ZrSiC$_{2}$ in P3m1 / DFT-PBEsol (remark: doubtful) / electron band mass: 0.23 m_e